DFT results

Calculations on Al2CuNi [P4mm] with GGA-PBEsol yield a DOS within ~0.2 eV of EF of 0.312 states/eV per atom and an average Fermi velocity of 6.639 10⁵ m/s. Calculations on W2VHfSi4 [Pmm2] with PET-OMat-S (machine-learned potential) yield an enthalpy of formation of -0.2 eV per atom. With PBE+U, we obtain for V5K2O13 [I4mm] a highest spin moment of any atom of 0.970 μ_B. Calculations on NbTaLi2O6 [P4/m] with DFT-LDA (remark: doubtful) yield a hole effective mass (harmonic mean over directions) of 1.765 m0. With rSCAN, we obtain for HfGeO4 [P2/c] (remark: doubtful: it includes the strain energy of another functional's geometry) an enthalpy of formation of -2.9 eV per atom. Calculations on Be2Zn2STe3 [Cm] with PET-OMAD-S (machine-learned potential) yield a lowest optical phonon frequency at Γ (imaginary shown as negative) of 48.98 cm-1. With GGA-PBEsol, we obtain for Ti2CN [P-3m1] a DOS within ~0.2 eV of EF of 0.436 states/eV per atom and an average Fermi velocity of 3.639 10⁵ m/s. Calculations on InNaI2O6 [Pc] (lattice fixed to that of NaLiI2O6) with PBE+rVV10L yield a calculated E_gap of 0.6 eV. With GGA-PBEsol, we obtain for KTaO3 [Pm-3m] (-4.5% uniaxial strain along [111], other dimensions held) (remark: doubtful) a hole effective mass (harmonic mean over directions) of 1.465 m0. With rev-vdW-DF2, we obtain for ScPSe2Te2 [P-6m2] an atomic volume of 26 Å³/atom. With GGA-PBE, we obtain for Ni2SrAs2 [I4/mmm] ((001) in-plane biaxial strain of +1.2%) an out-of-plane strain ε⊥ for the (001) orientation of -2.754 %. Calculations on SnHfSr2O6 [I4/m] with GGA-PBE (remark: doubtful: it includes the strain energy of another functional's geometry) yield an enthalpy of formation of -2.8 eV per atom. Calculations on VTiZrN [P-6m2] with vdW-DF2 yield a DOS within ~0.2 eV of EF of 1.210 states/eV per atom. With GGA-PBE, we obtain for cuprite (red copper oxide) ((110) in-plane biaxial strain of +2.4%) a lowest optical phonon frequency at Γ (imaginary shown as negative) of 61.70 cm-1. With GGA-PBE, we obtain for sodium ferrite [C2/m] ((100) in-plane biaxial strain of +1%) a highest spin moment of any atom of 3.822 μ_B, an energy difference ΔE with respect to the unstrained lattice of 1.202 meV atom⁻¹ and a mean in-plane stress σ∥ (positive = tensile) of 1.967 GPa. As measured, unstrained NaFeO2 (β, Pna21) has an ordered moment of 4.2 μB (for Fe, 290 K). Calculations on smithsonite (zinc(II) carbonate) [R-3c] ((10-10) in-plane biaxial strain of -1%) with PET-OMat-S (machine-learned potential) yield an energy difference ΔE with respect to the unstrained lattice of 1.309 meV atom⁻¹ and a mean in-plane stress σ∥ (positive = tensile) of -2.134 GPa. With GGA-PBE, we obtain for Al3NiIrRu [P4mm] an atomic volume of 13 Å³/atom. With GGA-PBEsol, we obtain for Ta2W2GeSi7 [Pm] a calculated E_gap of 0.0 eV. Calculations on Nb2ZrHf3N6 [P-3m1] with r²SCAN yield an enthalpy of formation of -1.7 eV per atom. Calculations on Zr2N2O [I4/mmm] with GGA-PBEsol yield a Voigt–Reuss–Hill shear modulus of 38.71 GPa, a VRH Young's modulus of 107.3 GPa, a polycrystalline Poisson's ratio ν (Hill average) of 0.386, a longitudinal wave speed cL in a polycrystal of 6.974 km s⁻¹ and a transverse acoustic velocity vT in polycrystalline form of 3.006 km s⁻¹. With GFN1-xTB (tight binding), we obtain for CuPt-ordered GaP0.5As0.5 [R3m] ((0001) in-plane biaxial strain of +2%) a lowest optical phonon frequency at Γ (imaginary shown as negative) of 59.36 cm-1. Calculations on an isolated sheet of moly disulfide (uniaxial ΔL/L0 = +1.5% along the in-plane direction orthogonal to a shortest lattice vector) with GGA-PBE yield a lowest optical phonon frequency at Γ (imaginary shown as negative) of 273.1 cm-1. With PBE+U, we obtain for MgFe11O16 [Pmm2] a unit-cell parameter a of 6.097 Å, a lattice parameter b of 6.099 Å and a length of lattice vector c of 8.506 Å. Calculations on Hg2AsCl [P3m1] with SevenNet-0 (machine-learned potential) yield an atomic volume of 27 Å³/atom.